Na2BaSrBi2 (P-4m2) / DFT-PBEsol / hole mass (harmonic mean over directions): 0.942 m_e / shear modulus (Hill average): 10.27 GPa / Young's modulus (Hill average): 26.75 GPa / elastic constant C11: 36.30 GPa / elastic constant C12: 17.13 GPa
RhLiCs₂Cl₆ (#164) / DFT (LDA) / mean electronic relative permittivity: 3.320 / long-wavelength refractive index (mean over directions): 1.822 / birefringence (extraordinary less ordinary index): 0.020
BaIn5 (P6/mmm) / DFT-r2SCAN / resistivity times mean free path, ρλ (along c): 29.05 10⁻¹⁶ Ω m²
PtBa₄P (#10), +1% biaxial strain in the (010) plane / DFT (LDA) / calculated band gap: 0.00 eV
η-Sn₄Au (#68), -0.8% uniaxial strain along [001] / DFT-PBEsol / density of states within about 0.2 eV of the Fermi level: 0.440 states/eV per atom / energy relative to the unstrained cell: 0.368 meV/atom / uniaxial stress, positive in tension: -0.506 GPa
InPdAu₂ (#119) / SevenNet-0 (machine-learned potential) / volume: 18.0 Å³ per atom
CrTaC (#156) / MACE-MPA-0 (machine-learned potential) (remark: without LO-TO splitting) / highest zone-center phonon: 505 cm⁻¹
OsSi₄P₄ (#1), +3% uniaxial strain along [010], other dimensions held / HISS / calculated band gap: 2.46 eV
Hg₄MgSe₅ (#119) / BLYP+D3(BJ) / formation energy: -0.48 eV per atom
Ca₄Cl₃FAt₄ (#121) / r2SCAN+rVV10+SOC / volume: 30.0 Å³ per atom
Cs₂GeF₂Cl₄ (#139), +3% biaxial strain in the (001) plane / DFT-r2SCAN / lowest optical phonon at the zone centre (negative if imaginary): -25.20 cm⁻¹ / mean electronic relative permittivity: 2.385 / long-wavelength refractive index (mean over directions): 1.544 / birefringence (extraordinary less ordinary index): -0.058
AgZn (#164) / PBEsol+SOC / density of states within about 0.2 eV of the Fermi level: 0.281 states/eV per atom / mean Fermi velocity: 10.02 10⁵ m/s